Computed values

| compound | space group | case | method | remark | result |
|---|---|---|---|---|---|
| I41/amd TiO<sub>2</sub> (anatase) as a freestanding (112) slab 6 cation layers thick | - | with 1 × (O replaced by NH) on each face per 29 Å² cell | r²SCAN+rVV10 | not checked against measurements | cation layer 1–2 spacing change vs. bulk (layer 1 at surface, avg. of both sides) -2.1 %; cation layer 2–3 spacing change vs. bulk (layer 1 at surface, avg. of both sides) -0.4 %; cation layer 3–4 spacing change vs. bulk (layer 1 at surface, avg. of both sides) -0.5 % |
| the gas-phase reaction SrH2 → SrH + H | - | - | a collision-limit estimate on r²SCAN-D4//PBE0-D3(BJ) | not checked against measurements | log₁₀ of the upper-bound high-pressure-limit rate coefficient in s⁻¹ at 200 °C -10.1; log₁₀ of the upper-bound high-pressure-limit rate coefficient in s⁻¹ at 300 °C -5.6; log₁₀ of the upper-bound high-pressure-limit rate coefficient in s⁻¹ at 400 °C -2.5 |
| CH<sub>3</sub>CHC* ⟶ CH<sub>2</sub>CHC* + H* at the Al-terminated (110) facet of γ-phase TiAl | - | - | rev-vdW-DF2 | this method missed its lab check | activation energy from the adsorbed reactant 1.16 eV |
| Si | - | interstitial Ge atom (Ge<sub>i</sub>), net spin 0 μB at charge +2 and 1 μB at charge +1 | HISS | one charge is never the lowest (negative U); such values missed their lab check | E<sub>rel</sub> (q = +2, from the q = +1 geometry) 0.32 eV; Huang–Rhys factor S for relaxation in charge state +2 from the geometry of charge state +1 23; ħΩ (charge +2, +2/+1 configuration coordinate) 14 meV; ħΩ (charge +1, +2/+1 configuration coordinate) 12 meV; emission bandwidth at 0 K for hole capture by a center of charge +1 0.17 eV |
| amorphous SiO<sub>2</sub> with 4.1×10¹⁴ OH/cm² | - | reaction O-H* + SiH2I2 → O-SiH2I* + HI, 1.45 nm² cell, gas at 10 Pa | transition-state theory on rev-vdW-DF2//r²SCAN+rVV10 | this method missed its lab check on sticking probabilities; one patch of a glass that a learned potential made; the slab has a lower form | log10 of net reaction events per site per second at 150 °C, disregarding competing reactions -4.7; log10 of net reaction events per site per second at 250 °C, disregarding competing reactions -4.0; log10 of net reaction events per site per second at 350 °C, disregarding competing reactions -3.6; log10 of net reaction events per site per second at 450 °C, disregarding competing reactions -3.2 |
| reaction Ru(C6H6)(chd)* + O* → Ru(cyclo[CH2CHCHCHCHCH])(C6H6)* + OH* on Ru(0001) | - | chd: 1,3-cyclohexadiene | RPBE//rev-vdW-DF2 | - | E<sub>TS</sub> − E<sub>IS</sub>, with the reactants adsorbed separately as the initial state 1.76 eV |
| one Na atom on free-standing pristine monolayer h-BN, at 4% biaxial tension | - | - | HSE06+rVV10 on r²SCAN+rVV10 geometries | not checked against measurements | out-of-plane migration barrier through the layer from the landing site 8.39 eV |
| wurtzite gallium(III) nitride | - | Tc on the Ga site, total magnetic moment 1 μB for q = +1 and 0 μB for q = 0 | HSE | from an extrapolated curve; such barriers missed their lab check, and real ones can be far lower | ΔE<sub>b</sub> for hole capture, q = 0 (classical, from potential energy curves along the configuration coordinate) 1.72 eV |
| GaN(0001) with adsorbed H | - | reaction H* + H* → H2(g) (recombinative desorption) at two neighbouring top atoms (Al-H and Ga-H), H on three top atoms in four, 1.05 nm² cell | r²SCAN+rVV10 | not checked against measurements | reaction energy to the separated products 2.35 eV; ΔE<sub>rxn</sub> (adsorbed products, before desorption) 2.03 eV; E<sub>des</sub> (product) 0.32 eV |
| V_O near the a-Al<sub>2</sub>O<sub>3</sub>/a-InGaZn<sub>4</sub>O<sub>7</sub> interface | - | 1.0 Å into the amorphous InGaZn4O7 from interface 1, total charge +1, reaction: H in the O vacancy → the vacancy + H on a nearby anion | HSE06 + transition-state theory with a kT/h prefactor | one path at one site in one model; not checked against measurements | log₁₀ of the forward reaction rate (s⁻¹) including zero-point energy at 125 °C -8.7; log₁₀ of the forward reaction rate (s⁻¹) including zero-point energy at 400 °C 0.4; log10 of the ZPE-corrected reverse rate constant in s⁻¹ at 125 °C -4.7; log10 of the ZPE-corrected reverse rate constant in s⁻¹ at 400 °C 2.8 |
| gaseous Mo(SiH3)I3 | - | - | ωB97X-D3(BJ) | - | permanent dipole moment 0.75 D |
| ordered Ga<sub>0.125</sub>Al<sub>0.875</sub>N | Cm | interstitial Ta atom (Ta<sub>i</sub>), an ordered alloy, in the growth that favours it most, with chemical potentials relative to the elements of -1.4 eV for Ta | r²SCAN with HSE06 band edges | a lower state may be missing; not converged with the cell's size; not checked against measurements | formation energy in the 0 charge state with the Fermi level at the valence band maximum 12.34 eV; formation energy in the -1 charge state with the Fermi level at the valence band maximum 16.31 eV |
| Ga-Zn-O in the amorphous phase (Ga:Zn at. ratio 1:1) | - | O atom (neighbours Zn at 1.97 Å (which has 4 O), Ga at 1.99 Å (3 O), Ga at 2.01 Å (4 O), Zn at 2.11 Å (4 O); 4.8 Å from the defect) at an O vacancy holding one H (charge 0; as H on metal; the missing O was bonded to 2 Ga and 1 Zn; nearest metals Ga at 1.8 Å, Zn at 2.0 Å, Ga at 2.9 Å, Zn at 3.0 Å and Zn at 3.1 Å) | r²SCAN | a learned potential made the glass; this form is never the stable one in HSE06 | s-like net spin within the atom's PAW radius 0.008 electrons; p-orbital spin population in the atom's PAW sphere 0.055 electrons |
| SiH(CH<sub>3</sub>)<sub>3</sub> on Co(0001) | - | - | r²SCAN+rVV10//rev-vdW-DF2 | the same calculation in rev-vdW-DF2 missed its lab check; some starts fell apart, so it may be short-lived | adsorption energy, with more negative values meaning stronger binding -0.45 eV; ΔE<sub>f</sub> (vs. CH<sub>4</sub>(g), SiH<sub>4</sub>(g), H<sub>2</sub>(g)) 0.28 eV |
| Ca1 Pd5 | P6/mmm | - | PBEsol + Boltzmann transport | the same calculation in r2SCAN missed its lab check | phonon-limited electrical resistivity along a at 673 K 44.7 μΩ-cm; ρ<sub>c</sub>(673 K), phonon-limited 33.5 μΩ-cm; directionally averaged electron-phonon resistivity at 673 K 40.2 μΩ-cm |
| aqueous conversion of [Co(NH3)2(H2O)4]²⁺ (octahedral, quartet) to [Co(NH3)2(H2O)2]²⁺ (tetrahedral, quartet) | - | balanced by liquid water | PBE0-D3(BJ)/SMD//B3LYP-D4 with no outer waters | not checked against measurements | standard free energy change ΔG° at 25 °C 11.5 kJ mol⁻¹ |
| P21/c Hf<sub>0.5</sub>Zr<sub>0.5</sub>O<sub>2</sub> with 9.38% of the cations replaced by Mn, charge-balanced by O vacancies at 4.69% site concentration | - | stress-free, one quasi-random Zr15Hf14Mn3O61 cell | HSE | not checked against measurements | calculated bandgap energy (counting any defect levels) 3.43 eV |
| the reaction CH3CH(C)NCHCNCCH2* + O* → CH3CH(C)NCHCNCCH* + OH* on Ni(111) | - | - | r²SCAN+rVV10//rev-vdW-DF2 | the same calculation in rev-vdW-DF2 missed its lab check; its magnetic state may differ from rev-vdW-DF2's | E<sub>TS</sub> − E<sub>IS</sub>, with the reactants adsorbed separately as the initial state 0.85 eV |
| aqueous-phase attack of the NH<sub>2</sub>O⁻ ion that cleaves the Si–N bond of Si(NHSiH<sub>3</sub>)<sub>3</sub>-NH<sub>2</sub> (a cluster representing silicon nitride) | - | 3 further explicit waters, etchant at 1 mol/L, associative path | LC-ωPBE-D3(BJ)/SMD//B3LYP-D4 | this method missed its lab check | ΔG<sub>RC</sub> relative to isolated reactants (T = 25 °C) 22.0 kJ mol⁻¹; relative Gibbs energy of TS1 (Si-O formation, 25 °C, separated reactants taken as zero) 63.5 kJ mol⁻¹; Gibbs free energy at 25 °C of adduct intermediate Int1 referenced to the infinitely separated reactants 46.6 kJ mol⁻¹; Gibbs free energy change from the isolated reactants to the second transition state (hydrogen transfer) at 25 °C 48.3 kJ mol⁻¹; Gibbs energy ΔG of the 2nd intermediate (addition complex) relative to the infinitely separated reactants at 25 °C 40.6 kJ mol⁻¹; ΔG‡ for Si-O bond formation via TS3 measured from the separated reactants at 25 °C 70.2 kJ mol⁻¹ |
| Li7 Sn2 | Cmmm | r2SCAN structure, axes c < a < b | GGA-PBEsol | - | Sharvin conductance per unit area through the (001) plane 0.223 ×10¹⁵ S/m²; Sharvin conductance per unit area through the (100) plane 0.153 ×10¹⁵ S/m²; Sharvin conductance per unit area through the (010) plane 0.0876 ×10¹⁵ S/m²; Sharvin conductance per unit area through the (110) plane 0.137 ×10¹⁵ S/m²; Sharvin conductance per unit area through the (101) plane 0.220 ×10¹⁵ S/m²; Sharvin conductance per unit area through the (011) plane 0.218 ×10¹⁵ S/m² |
| non-crystalline InGaZnO<sub>4</sub> formed by cooling at 270 kelvin per picosecond | - | O atom (bonded to 2 In, 1 Ga and 1 Zn; 3.94 Å from the defect) at interstitial H (charge -1; as a hydroxyl; nearest metals Zn at 2.5 Å, In at 2.7 Å, Ga at 2.9 Å, In at 3.0 Å and In at 3.0 Å) | r²SCAN | not checked against measurements; a learned potential made the glass; it may ionize in a larger cell; metals trap two of the electrons, and in HSE06 such forms are almost never as stable as charge +1; without the cell's charged background, about 0.2 eV higher per unit of positive charge; with the core hole its sign may differ | initial-state contribution to the O 1s binding energy shift from the average over O atoms in the defect-free film 0.00 eV; initial-state O 1s core-level binding energy shift relative to the same atom in the defect-free structure -0.20 eV |
| ScPtSi | Pnma | r2SCAN structure, axes b < a < c | r²SCAN with spin–orbit coupling | - | Fermi velocity averaged over the Fermi surface 4.96 ×10⁵ m/s |
| β-Si<sub>3</sub>N<sub>4</sub> | P6<sub>3</sub>/m | Al replacing Si neighboring an interstitial O atom (Al<sub>Si</sub>–O<sub>i</sub>), charge +1, spin 1, about C1 symmetry, nucleus: Si with 4 N at 1.71 to 1.77 Å, 1.77 Å from the atom with the most spin | DD-PBE0 on HSE06 geometries | - | spin density integrated over the atom's Voronoi cell 0.001 electrons |
| reaction Rh(EtCp)(CO)2* + O* → Rh(cyclo[C(CHCH3)CHCHCHCH])(CO)2* + OH* on Rh(111) | - | - | harmonic transition-state theory on r²SCAN+rVV10//rev-vdW-DF2 | the same calculation in rev-vdW-DF2 missed its lab check on barriers; the barrier may be too low, as DFT didn't follow the whole path; the slab's lower magnetic state isn't used | log10(k<sub>f</sub>/s⁻¹) at 200 °C, per site at unit coverages 3.9; log10(k<sub>f</sub>/s⁻¹) at 300 °C, per site at unit coverages 5.5; log10(k<sub>f</sub>/s⁻¹) at 400 °C, per site at unit coverages 6.6 |
| the gas-phase dissociative ionization e⁻ + AlCl2(OPh) → AlCl2 + OPh⁺ + 2 e⁻ | - | - | ωB97M-V//ωB97X-D3(BJ) | not checked against measurements | 0 K thermochemical threshold energy 12.70 eV |
| TiSi | Pnma | (011) surface, outer planes as cut: Ti2/Si2/Si2/Ti2 at depths of 0.0/0.8/1.4/2.2 Å, axes: 6.5 × 3.6 × 5.0 Å | optB88-vdW//rev-vdW-DF2 | not checked against measurements | electron work function 3.76 eV |
| interstitial C at the coincidence interface of C54 TiSi2(001) with Ta-terminated WC-type TaN(0001) | - | most stable site, one solute atom per 1.38 nm², matched at 7:19 surface cells, rotated by 4.2°, TaN strained by -1.2% and -1.8%, with a the shortest axis and c the longest | r²SCAN | an idealized interface, with no sites tried inside the TaN; the host has moments that may be an artifact | solute-to-nearest-Si distance for the C solute 1.88 Å; solute-to-nearest-Ta distance for the C solute 2.16 Å; solute-to-nearest-Ti distance for the C solute 2.37 Å; Bader charge of the carbon solute -2.47 e; Voronoi volume V<sub>V</sub> of solute C 9.6 Å^3 |
| gas-phase proton-transfer reaction SiH<sub>2</sub>Cl<sub>2</sub> + N<sub>2</sub>H<sub>4</sub> → SiHCl<sub>2</sub>NHNH<sub>2</sub> + H<sub>2</sub> | - | - | PW6B95-D3(BJ)//ωB97X-D3(BJ) | the same calculation in ωB97M-V missed its lab check on activation energies | 298 K activation enthalpy for the singlet channel measured from the separated-reactant asymptote 124.6 kJ mol⁻¹ |
| zinc-blende GeSi | F-43m | O on Ge's site | r²SCAN | - | number of singly occupied orbitals in the 0 charge state 0.0; number of singly occupied orbitals in the -1 charge state 1; m<sub>loc</sub>(O), q = -1, PAW-sphere projection 0.01 μB |
| Co1 Si1 | P2<sub>1</sub>3 | Re replacing Si (Re<sub>Si</sub>) | RPBE | not checked against measurements | defect formation energy relative to the lowest-energy Re site at the Co-rich limit where a native defect becomes spontaneous 0.00 eV; defect formation energy relative to the lowest-energy Re site at the Si-rich limit where a native defect becomes spontaneous 3.06 eV; E<sub>f</sub> − E<sub>f</sub>,min for Re sites at mid-range chemical potentials 1.34 eV |
| one Mg atom on free-standing monolayer InSe with one Se vacancy in the upper face | - | where it lands from above | r²SCAN+rVV10 | - | Q<sub>B</sub>(Mg) 1.51 e; m<sub>Hirshfeld</sub>(Mg) 0.00 μB; spin moment of the whole cell (N↑ − N↓) 0 μB; nearest-neighbour Mg–Se distance 2.46 Å; nearest-neighbour Mg–In distance 2.83 Å |
| ordered Hf<sub>0.5</sub>Zr<sub>0.5</sub>O<sub>2</sub> | Pc | oxygen divacancy (Vac<sub>O</sub>–Vac<sub>O</sub>), polar orthorhombic phase, Hf and Zr in alternate (001) planes, charge -1, spin 1/2, on the O site with 2 Hf and 2 Zr at a mean 2.19 Å and the O site with 2 Hf and 2 Zr at a mean 2.19 Å, about C1 symmetry, nucleus: Zr with 6 O at 2.09 to 2.33 Å, 3.44 Å from the atom with the most spin | r²SCAN on HSE06 geometries | not checked against measurements; this charge is never the stable one | quadrupole interaction constant eQV_zz/h for zirconium-91 -21.3 MHz |